Simulation summary

Ti₇TaN₈ (space group Fm3̄m); r2SCAN; shear modulus: 198 GPa; Young's modulus: 488 GPa; Poisson ratio: 0.23; density: 6.76 g/cm³; hydrostatic bulk modulus: 303 GPa; universal anisotropy index: 0.18
Ru₅Rh (space group Cm); r2SCAN; shear modulus: 191 GPa; Young's modulus: 480 GPa; Poisson ratio: 0.26; density: 12.5 g/cm³; hydrostatic bulk modulus: 330 GPa; universal anisotropy index: 0.06
TiMn₂P₁₂ (space group C2/c); r2SCAN; shear modulus: 109 GPa; Young's modulus: 255 GPa; Poisson ratio: 0.17; density: 3.93 g/cm³; hydrostatic bulk modulus: 127 GPa; universal anisotropy index: 0.16
double perovskite Ca₂ScNbO₆; r2SCAN; shear modulus: 95.7 GPa; Young's modulus: 241 GPa; Poisson ratio: 0.26; density: 4.28 g/cm³; hydrostatic bulk modulus: 166 GPa; universal anisotropy index: 0.05
SrTiPt (space group P4/nmm); r2SCAN; shear modulus: 25.1 GPa; Young's modulus: 65.0 GPa; Poisson ratio: 0.30; density: 7.34 g/cm³; hydrostatic bulk modulus: 45.9 GPa; universal anisotropy index: 1.0
BaCaPd₂As₂ (space group P3̄m1); r2SCAN; shear modulus: 29.4 GPa; Young's modulus: 77.4 GPa; Poisson ratio: 0.32; density: 6.31 g/cm³; hydrostatic bulk modulus: 65.9 GPa; universal anisotropy index: 0.53
PtAgZn₂ (space group Fm3̄m); r2SCAN; shear modulus: 32.6 GPa; Young's modulus: 91.1 GPa; Poisson ratio: 0.40; density: 12.2 g/cm³; hydrostatic bulk modulus: 150 GPa; universal anisotropy index: 9.5
ZrAg₉ (space group C2/m); r2SCAN; shear modulus: 33.2 GPa; Young's modulus: 90.3 GPa; Poisson ratio: 0.36; density: 9.96 g/cm³; hydrostatic bulk modulus: 108 GPa; universal anisotropy index: 1.4
Sr₂Ca₆IrAg (space group Fm3̄m); r2SCAN; shear modulus: 12.1 GPa; Young's modulus: 31.0 GPa; Poisson ratio: 0.28; density: 3.05 g/cm³; hydrostatic bulk modulus: 23.4 GPa; universal anisotropy index: 0.64
VPt₆Au (space group P4/mmm); r2SCAN; shear modulus: 76.3 GPa; Young's modulus: 207 GPa; Poisson ratio: 0.36; density: 19.3 g/cm³; hydrostatic bulk modulus: 244 GPa; universal anisotropy index: 0.26
LaIr₆Ge₃Si (space group P6̄m2); r2SCAN; shear modulus: 106 GPa; Young's modulus: 277 GPa; Poisson ratio: 0.30; density: 14.8 g/cm³; hydrostatic bulk modulus: 232 GPa; universal anisotropy index: 0.02
Ti₃Rh₂Pt (space group P4/mmm); r2SCAN; shear modulus: 67.0 GPa; Young's modulus: 181 GPa; Poisson ratio: 0.35; density: 10 g/cm³; hydrostatic bulk modulus: 196 GPa; universal anisotropy index: 0.44